DFT results

Si vacancy with 2 N in place of 2 C beside it near the interface of SiO2 on the polar faces of 4H-SiC, 3.2 Å deep in 4H-SiC, interface 1, Si-face (0001) 4H-SiC/SiO$_{2}$; HISS (remark: one site in one model; shallow levels aren't counted; a broken-symmetry spin state); thermodynamically stable charge state with E$_{F}$ at the 4H-SiC valence band maximum: 0.00 e; stable charge state at the CBM of 4H-SiC: -2 e